Hf4Ru3Ir (I4/mmm), (100) surface, 4.6 Å film / r2SCAN meta-GGA / computed bandgap energy: 0.00 eV
(1 0 0)-oriented Ti2Pt surface (I4/mmm), slab thickness = 11.0 Å / r2SCAN+SOC / surface energy σ: 2.42 J/m^2
Ni2AlP (P21/c), (010) surface, 13.6 Å film / HSE06 hybrid DFT / WF: 4.74 eV
Sc3Ni7P4 (C2/m), V_Ni^× defect (site 1 of 4), 28-atom supercell, referenced to the pure elements / PET-OMat-S (machine-learned potential) / formation energy E_f: 1.44 eV
Na2LaO6I (R-3), Ba substituting for La, 1 in 7 / DD-RSH-CAM / total magnetic moment per cell: 1 μB / maximum spin magnetic moment on a single atom: 0.066 μB
NbW4S8Se2 (Cm), V_S^× defect (site 1 of 8), 30-site supercell / r2SCAN meta-GGA / density of electronic states g(E) within roughly 0.4 eV on either side of the Fermi level: 0.279 states/eV per atom
Nb2Mo3 (R-3m), V_Mo^× defect (next to 2 Mo and 6 Nb), 35-site supercell / DFT (PBEsol) / density of electronic states g(E) within roughly 0.4 eV on either side of the Fermi level: 0.664 states/eV per atom
(0 0 1)-oriented Sc3GeS2 surface (Immm), slab thickness = 5.6 Å / DFT (PBEsol) / WF: 2.90 eV
artroeite (H2PbAlO2F3), (0 1 0) face, slab thickness = 11.6 Å / HSE12+SOC / computed bandgap energy: 5.43 eV
orthorhombic NiGe / HSE06 hybrid DFT / density of electronic states g(E) within roughly 0.4 eV on either side of the Fermi level: 0.226 states/eV per atom
Hf4SiP (P4/mcc) / PET-OMAD-S (machine-learned potential) / ΔE_f: -0.93 eV/atom
scheelite-type BaWO4 (I41/a), Ca_Ba defect, sublattice concentration 1/4 / HSE06 hybrid DFT / computed largest gap near E_F: 6.223 eV / computed energy gap between occupied and unoccupied states: 6.223 eV
(1 1 0)-oriented Rh2PdZn3 surface (P4/mmm), slab thickness = 8.4 Å / DFT (PBEsol) / surface energy σ: 1.86 J/m^2
Ba3Nb4O12 (Im-3m), H_i^× defect, 38-site supercell / HSE06 hybrid DFT (remark: doubtful: the k-mesh, or the interpolation on it, may be too coarse) / density of electronic states g(E) within roughly 0.4 eV on either side of the Fermi level: 0.176 states/eV per atom
α-BiFeO3, Y_Bi defect, sublattice concentration 1/8 / MS-PBEl / total magnetic moment per cell: 0.000 μB / maximum spin magnetic moment on a single atom: 3.922 μB
ordered HfS0.25SeTe0.75 (P1), V_Hf^× defect (next to 2 S and 4 Se), 24-atom supercell, referenced to the pure elements / rVV10 (remark: doubtful: it relaxed to a cell whose proportions differ from the given one's by over 8%) / formation energy E_f: 5.94 eV
(0 1 0)-oriented SrHN surface (Pnma), slab thickness = 3.9 Å / vdW-DF-cx / ionization potential: 3.16 eV
(0 1 0)-oriented CoCu2Al surface (C2/m), slab thickness = 5.4 Å / r2SCAN+rVV10 / density of electronic states g(E) within roughly 0.2 eV on either side of the Fermi level: 0.453 states/eV per atom / maximum spin magnetic moment on a single atom: 1.837 μB
Mn2FePtPd8 (Cm) / DFT (PBEsol) / density of electronic states g(E) within roughly 0.4 eV on either side of the Fermi level: 0.883 states/eV per atom / near-E_F spin polarization: 5.00 % / maximum spin magnetic moment on a single atom: 3.892 μB
Y5Ir2Pb (Fmmm) / DFT (PBEsol) / lattice parameter along the a axis: 10.88 angstrom / b-axis length: 10.90 angstrom / c: 13.48 angstrom
(0 1 0)-oriented BaIn4Sb2 surface (C2/m), slab thickness = 5.1 Å / HSE06 hybrid DFT (remark: doubtful: it includes the strain energy of another functional's geometry) / surface energy σ: 0.39 J/m^2
FePtPd2Ni4 (Pmmm), Pt_Pd^× defect, 32-atom supercell, referenced to the pure elements / PET-OMat-S (machine-learned potential) / formation energy E_f: -0.37 eV
ordered In0.5Al0.5P0.375As0.625 (Cm), In_Al^× defect (next to 4 As), 32-atom supercell, referenced to the pure elements / PET-OMat-S (machine-learned potential) / formation energy E_f: 0.70 eV
Ba2LaNbO6 (P21/c), Nb_La^× defect, 40-site supercell / r2SCAN meta-GGA / average nearest-neighbor outward relaxation at the defect site: -0.273 angstrom / maximum displacement of a host atom from its unrelaxed position: 0.472 angstrom